Simulation summary

Crystal, Space group, System, Method, Result, measured
B2 CoAl, Pm-3m, -, r2SCAN meta-GGA, mean surface energy of the equilibrium shape 2.45 J/m²; flatness of the equilibrium shape 1; elongation of the equilibrium shape 1; sphericity of the equilibrium shape 0.94; formation energy of a 5 nm particle -0.315 eV per atom, -
Bi12O16(AsO4), "I23, cubic", -, r²SCAN+rVV10, mean surface energy of the equilibrium shape 0.68 J/m²; flatness of the equilibrium shape 1; elongation of the equilibrium shape 1; sphericity of the equilibrium shape 0.98; formation energy of a 5 nm particle -1.279 eV per atom, -
Li17MnN6, "Pmmm, orthorhombic", -, r2SCAN meta-GGA, mean surface energy of the equilibrium shape 0.67 J/m²; share of the equilibrium shape on its main form of face 48 %; flatness of the equilibrium shape 1.01; elongation of the equilibrium shape 2.07; sphericity of the equilibrium shape 0.86; formation energy of a 5 nm particle -0.378 eV per atom, -
Na6VO4(O2)2, "P2_1/m, monoclinic", -, r2SCAN meta-GGA, mean surface energy of the equilibrium shape 0.37 J/m²; share of the equilibrium shape on its main form of face 29 %; flatness of the equilibrium shape 1.21; elongation of the equilibrium shape 1.12; sphericity of the equilibrium shape 0.88; formation energy of a 5 nm particle -1.652 eV per atom, -
K2Zn13Te14, "P-4m2, tetragonal", -, r2SCAN meta-GGA, mean surface energy of the equilibrium shape 0.22 J/m²; share of the equilibrium shape on its main form of face 53 %; flatness of the equilibrium shape 2.35; elongation of the equilibrium shape 1; sphericity of the equilibrium shape 0.76; formation energy of a 5 nm particle -0.560 eV per atom, -
Ta21Se4S3, "Cm, monoclinic", -, r2SCAN meta-GGA, mean surface energy of the equilibrium shape 0.61 J/m²; share of the equilibrium shape on its main form of face 76 %; flatness of the equilibrium shape 6.56; elongation of the equilibrium shape 1.01; sphericity of the equilibrium shape 0.55; formation energy of a 5 nm particle -0.227 eV per atom, -
SnTa2O6, C2/c, -, r2SCAN meta-GGA, mean surface energy of the equilibrium shape 0.70 J/m²; share of the equilibrium shape on its main form of face 42 %; flatness of the equilibrium shape 1.63; elongation of the equilibrium shape 1.04; sphericity of the equilibrium shape 0.86; formation energy of a 5 nm particle -2.665 eV per atom, -
Hf15N16, "R-3m, rhombohedral", -, r²SCAN+rVV10, mean surface energy of the equilibrium shape 0.79 J/m²; share of the equilibrium shape on its main form of face 76 %; flatness of the equilibrium shape 5.89; elongation of the equilibrium shape 1; sphericity of the equilibrium shape 0.56; formation energy of a 5 nm particle -1.824 eV per atom, -
Ba7Ag8C32, "Pmmm, orthorhombic", -, r²SCAN+rVV10, mean surface energy of the equilibrium shape 0.76 J/m²; share of the equilibrium shape on its main form of face 69 %; flatness of the equilibrium shape 4.81; elongation of the equilibrium shape 1.12; sphericity of the equilibrium shape 0.62; formation energy of a 5 nm particle 0.030 eV per atom, -
K2NaSc4Cu5Sn5, "P3m1, trigonal", -, r²SCAN+rVV10, mean surface energy of the equilibrium shape 0.37 J/m²; share of the equilibrium shape on its main form of face 75 %; flatness of the equilibrium shape 5.98; elongation of the equilibrium shape 1, -
KMg2(BF4)F4, "P2_1/m, monoclinic", -, r2SCAN meta-GGA, mean surface energy of the equilibrium shape 0.27 J/m²; share of the equilibrium shape on its main form of face 54 %; flatness of the equilibrium shape 2.03; elongation of the equilibrium shape 1.64; sphericity of the equilibrium shape 0.76; formation energy of a 5 nm particle -3.427 eV per atom, -
Sc7In3S12, "P-1, triclinic", -, GGA-PBEsol, mean surface energy of the equilibrium shape 0.30 J/m²; share of the equilibrium shape on its main form of face 63 %; flatness of the equilibrium shape 3.49; elongation of the equilibrium shape 1.03; sphericity of the equilibrium shape 0.69; formation energy of a 5 nm particle -1.565 eV per atom, -
Al, P4132, -, GGA-PBEsol, mean surface energy of the equilibrium shape 0.98 J/m²; flatness of the equilibrium shape 1; elongation of the equilibrium shape 1; sphericity of the equilibrium shape 0.98; formation energy of a 5 nm particle 0.189 eV per atom, "Al (fcc, Fm-3m): mean surface energy = 1.14 J/m²"
Sc4C2SBr, "R-3m, rhombohedral", -, r2SCAN meta-GGA, mean surface energy of the equilibrium shape 0.73 J/m²; share of the equilibrium shape on its main form of face 49 %; flatness of the equilibrium shape 2.5; elongation of the equilibrium shape 1; sphericity of the equilibrium shape 0.75; formation energy of a 5 nm particle -1.270 eV per atom, -
Zr3Cd2B4, P-3m1, face: (0 0 1), r²SCAN+rVV10, mean surface energy of the equilibrium shape 1.82 J/m²; share of the equilibrium shape on its main form of face 40 %; flatness of the equilibrium shape 1.84; elongation of the equilibrium shape 1; sphericity of the equilibrium shape 0.88; formation energy of a 5 nm particle -0.532 eV per atom, -
cubic BaRuO3, -, -, r2SCAN meta-GGA, mean surface energy of the equilibrium shape 1.18 J/m²; flatness of the equilibrium shape 1; elongation of the equilibrium shape 1; sphericity of the equilibrium shape 0.98; formation energy of a 5 nm particle -1.899 eV per atom, -
Cs3SbO3, P213, -, r²SCAN+rVV10, mean surface energy of the equilibrium shape 0.34 J/m²; flatness of the equilibrium shape 1; elongation of the equilibrium shape 1; sphericity of the equilibrium shape 0.92; formation energy of a 5 nm particle -1.634 eV per atom, -
Fe6GeSb3, "P6_3/m, hexagonal", -, r2SCAN meta-GGA, mean surface energy of the equilibrium shape 0.57 J/m²; flatness of the equilibrium shape 1; elongation of the equilibrium shape 2.14; sphericity of the equilibrium shape 0.87; formation energy of a 5 nm particle 0.184 eV per atom, -
ZnAs2O4, "Pnma, orthorhombic", -, r²SCAN+rVV10, mean surface energy of the equilibrium shape 0.46 J/m²; share of the equilibrium shape on its main form of face 43 %; flatness of the equilibrium shape 1.01; elongation of the equilibrium shape 1.75; sphericity of the equilibrium shape 0.88; formation energy of a 5 nm particle -1.335 eV per atom, -
VBO4, "P2_1/c, monoclinic", -, r2SCAN meta-GGA, mean surface energy of the equilibrium shape 0.35 J/m²; share of the equilibrium shape on its main form of face 24 %; flatness of the equilibrium shape 1.05; elongation of the equilibrium shape 1.09; sphericity of the equilibrium shape 0.89; formation energy of a 5 nm particle -2.452 eV per atom, -
Zr4Ge3Si5, Amm2, -, r2SCAN meta-GGA, mean surface energy of the equilibrium shape 1.45 J/m²; share of the equilibrium shape on its main form of face 27 %; flatness of the equilibrium shape 1.04; elongation of the equilibrium shape 1.09; sphericity of the equilibrium shape 0.94; formation energy of a 5 nm particle -0.432 eV per atom, -
Pb5Ta4O15, "P-3c1, trigonal", -, r2SCAN meta-GGA, mean surface energy of the equilibrium shape 0.53 J/m²; share of the equilibrium shape on its main form of face 52 %; flatness of the equilibrium shape 2.39; elongation of the equilibrium shape 1; sphericity of the equilibrium shape 0.79; formation energy of a 5 nm particle -2.317 eV per atom, -
CsRbV2F6, "P6_3/mmc, hexagonal", -, r²SCAN+U, mean surface energy of the equilibrium shape 0.39 J/m²; share of the equilibrium shape on its main form of face 53 %; flatness of the equilibrium shape 1; elongation of the equilibrium shape 2.51; sphericity of the equilibrium shape 0.84; formation energy of a 5 nm particle -2.961 eV per atom, -
ZnSc5GaAl4O16, "C2/m, monoclinic", -, r2SCAN meta-GGA, mean surface energy of the equilibrium shape 0.73 J/m²; share of the equilibrium shape on its main form of face 61 %; flatness of the equilibrium shape 2.77; elongation of the equilibrium shape 1.06; sphericity of the equilibrium shape 0.72; formation energy of a 5 nm particle -3.232 eV per atom, -